Calculations on an In atom (bonded to 5 O; to 6 O without the defect; 3.95 Å from the defect) at an O vacancy holding two H (charge +2; as one H on metal and a hydroxyl; the missing O was bonded to 1 In, 1 Ga and 2 Zn; nearest metals Ga at 1.8 Å, Zn at 2.1 Å, In at 2.3 Å, Zn at 2.5 Å and Zn at 3.3 Å) in amorphous phase of InGaZnO₄ (270 K/ps quench) with HSE06 on r²SCAN geometries (remark: such values missed their lab check, which had only other elements; a learned potential made the glass) yield a quadrupole coupling C_Q of ¹¹⁵In of -334 MHz. Calculations on the band of the antisymmetric N-H stretch of NH2 bonded to Si (2 modes per cell) at the reacting site after the step N-H* + Hf(NEtMe)4 → N-Hf(NEtMe)3* + HNEtMe on β-Si₃N₄(0001) (NH₂: 6.0 nm⁻², NH: 6.0 nm⁻²) (simulation cell of 1.5 nm²) with r²SCAN+rVV10 (remark: the product may have lower forms) yield a mean length of the stretching bonds of 1.012 Å and a Cartesian force constant between the bond's two atoms (along the bond) of 41.5 eV/Å². With r²SCAN-D4//ωB97X-D3(BJ), we obtain for the dipolar dissociation (DD) channel e⁻ + CoCl(NH₂) → [NH₂]⁻ + [CoCl]⁺ + e⁻ (gas phase) (remark: not checked against measurements; an electronic state is unsure) a thermochemical threshold energy at 0 K of 11.57 eV. With transition-state theory on rev-vdW-DF2//r²SCAN+rVV10 (no better than guessing on published processes), we obtain for the initial uptake of tricarbonyl(trimethylenemethane)ruthenium after the inhibitor methanethiol (100 Pa; a full layer wherever it stays) on clean TiN(100) slab versus an a-Si₃N₄ slab with mixed termination (4.3 NH₂ + 4.3 NH per nm²) (precursor partial pressure 10 Pa) (remark: this method missed its lab check on sticking probabilities; first steps on ideal surfaces, not a film's selectivity; one patch of a glass that a learned potential made; the limits are for a further step that takes 1 s or no time; the slab has a lower form; this approach missed its lab check on selectivity; uptake on TiN(100) is rough) a lower limit of log10 of the uptake rate on TiN(100) over that on Si3N4 (150 °C) of -15.4, a lower limit of log10 of the uptake rate on TiN(100) over that on Si3N4 (250 °C) of -12.8, a lower limit of log10 of the uptake rate on TiN(100) over that on Si3N4 (350 °C) of -11.0, a upper limit of log10 of the uptake rate on TiN(100) over that on Si3N4 (150 °C) of -7.1, a upper limit of log10 of the uptake rate on TiN(100) over that on Si3N4 (250 °C) of -4.8 and a upper limit of log10 of the uptake rate on TiN(100) over that on Si3N4 (350 °C) of -4.4. Calculations on Sb-doped 4H-SiC (P6₃mc, 1.56% of Si sites substituted, 7.6×10²⁰ cm⁻³) (ordered array of neutral impurities on hexagonal (h) sites, 4 nearest-neighbor C, pure host's r2SCAN lattice, local symmetry 3m, spin-orbit coupling neglected) with LAK on r²SCAN geometries (remark: the same calculation in HSE06 missed its lab check; another form is close in energy, and other methods may prefer it) yield an optical effective mass along c (undoped host with as many electrons in rigid bands) of 0.566 m_e and an optical effective mass perpendicular to c (undoped host with as many electrons in rigid bands) of 0.388 m_e. With r²SCAN ΔSCF on r²SCAN+rVV10 geometries, we obtain for a surface Ru atom (bonded to H and 9 Ru; level with the adsorbate-free surface's top heavy atom; one of 2 alike) beside the adsorbed product of the step RuCp2 → C10H9Ru* + H* (RuCp2 dissociates at a C-H bond of a ring) on bare Ru(0001) (coverage 0.99 per nm²) (remark: its lab check passed, but had no case like this; the product may have lower forms) a core-level Ru 3d5/2 binding energy (from the Fermi level, calibrated to one measured line) of 279.69 eV, a core-level Ru 3d5/2 binding-energy shift (relative to the substrate's own line) of -0.30 eV, an initial-state part of the Ru 3d5/2 shift (relative to the substrate's own line) of -0.23 eV and a final-state (screening) part of the Ru 3d5/2 shift (relative to the substrate's own line) of -0.07 eV. Calculations on a random distribution of C on the Si sublattice of NiSi₂ (nickel disilicide) (Fm3̄m, cubic) (18% of Si sites, equivalent to 12.1 per 100 total lattice sites, no thermal vibrations, isotropic average) with r²SCAN + Kubo-Greenwood on PBEsol geometries (remark: not checked against measurements; the lattice partly rebuilt itself on relaxing; a cell changed shape, which a film might not allow; not fully relaxed) yield a residual resistivity of 202 μΩ cm and a residual resistivity per defect concentration of 17 μΩ cm per % of sites. With RPBE-D3//r²SCAN+rVV10, we obtain for HfI4 adsorbed on fluorinated monoclinic HfO2(-111), with 18.3 F per nm² (coverage 0.76 per nm², intact) (remark: not checked against measurements; the surface is metastable, as it has a lower form; at best metastable, as a reacted form is lower in r2SCAN+rVV10; a bond of the surface opens) an adsorption energy (negative if bound) of -0.25 eV. With harmonic transition-state theory on r²SCAN+rVV10//rev-vdW-DF2, we obtain for the reaction CH3CCH2* → CH3* + CH2C* on N/Ti-terminated TiN(100) (remark: the same calculation in rev-vdW-DF2 missed its lab check on barriers) a log10 of the forward rate constant in s⁻¹ (200 °C) of -3.3, a log10 of the forward rate constant in s⁻¹ (300 °C) of -0.6, a log10 of the forward rate constant in s⁻¹ (400 °C) of 1.2 and a log10 of the backward rate constant in s⁻¹ (300 °C, per site at unit coverages) of 5.2. With HSE06-D3(BJ)//r²SCAN+rVV10, we obtain for the ligand transfer F* + SiCl3(CH3) → Cl* + SiFCl2(CH3), which hands Cl to a top Si atom (originally bonded to 3 O and 1 F) on α-cristobalite SiO₂(101) at a surface fluorine density of 4.9 nm⁻² (cell area 1.63 nm²) (remark: not checked against measurements) an adsorption energy before reaction (negative if bound) of -0.44 eV, a reaction energy (from the separated reactants to the separated products) of 0.00 eV, a reaction energy (from the separated reactants to the adsorbed products, before desorption) of -0.33 eV and a desorption energy of the gaseous product of 0.33 eV. With ωB97X-D3(BJ), we obtain for gaseous Hf(NH2)4⁺ (doublet, cation of: tetraamidohafnium) a shortest Hf-N distance (center to ligand) of 2.005 Å, a longest Hf-N distance (center to ligand) of 2.220 Å, a smallest N-Hf-N angle of 88 degrees and a largest N-Hf-N angle of 118 degrees. With r²SCAN+rVV10, we obtain for a surface Cu atom (bonded to 9 Cu, and to In of the adsorbate; level with the adsorbate-free surface's top heavy atom; one of 3 alike) beside reacted InCl3 (split into ClIn (on Cu) and 2 × Cl (on Cu)) on bare Cu(111) (coverage 1.14 per nm²) (remark: other products may be lower) a shortest bond length Cu-Cu of 2.47 Å, a longest bond length Cu-Cu of 2.56 Å and a bond length Cu-In (to the adsorbate) of 2.58 Å. With B2GP-PLYP-D3(BJ)//ωB97X-D3(BJ), we obtain for cleavage of the WO(NH₂)₂–O bond in gas-phase WO₂(NH₂)₂ (remark: not checked against measurements) a bond dissociation energy at 0 K of 7.33 eV. Calculations on the gas-phase dissociative ionization e⁻ + Ru(CO)2(PH3) → Ru(CO)(PH3) + CO⁺ + 2 e⁻ with ωB97M-V//ωB97X-D3(BJ) (remark: not checked against measurements; a ground state's spin is unsure) yield a thermochemical threshold energy at 0 K of 15.86 eV. Calculations on the gas-phase ion-pair formation e⁻ + Pt(CO)2(PF3) → Pt(CO)2⁺ + PF3⁻ + e⁻ with ωB97M-V//ωB97X-D3(BJ) (remark: not checked against measurements) yield a thermochemical threshold energy at 0 K of 10.12 eV. With transition-state theory on r²SCAN+rVV10, we obtain for the reaction H* + H* → H2(g) (recombinative desorption) at two neighbouring rebonded atoms at a step's foot (Si-H and Ge-H) on otherwise clean Si(001)-2×1 with rebonded SB steps (4.73 nm² cell) (remark: this method missed its lab check on barriers; a structure isn't fully relaxed; the steps were kept buckled, though a level form with spins is lower in some methods) a log10 of the rate constant of crossing the barrier in s⁻¹ (400 °C) of -0.1, a log10 of the rate constant of crossing the barrier in s⁻¹ (600 °C) of 3.0, a log10 of the rate constant of crossing the barrier in s⁻¹ (800 °C) of 5.0 and a log10 of the rate constant of crossing the barrier in s⁻¹ (1000 °C) of 6.4.